DFT results

diamond cubic silicon (#227), Sb_Si-V_Si pair / DFT-HSE06 (remark: shallow levels aren't counted) / max. stable charge state 1 e / lowest stable q -2 e